Computed values

When Li₂PdBr₄ (I4/m, No. 87) is calculated with r2SCAN meta-GGA, the net magnetic moment μ is 0.0 Bohr magnetons per atom.
When AgTaCl7 (P1) is calculated with r2SCAN+rVV10, the net magnetic moment μ is 0.0 Bohr magnetons per atom.
When Y₇Sc₂P (R3̄m, No. 166) is calculated with r2SCAN meta-GGA, the net magnetic moment μ is 0.0 Bohr magnetons per atom.
When half-Heusler VRuSb (F-43m) is calculated with GGA-PBE, the net magnetic moment μ is 0.0 Bohr magnetons per atom.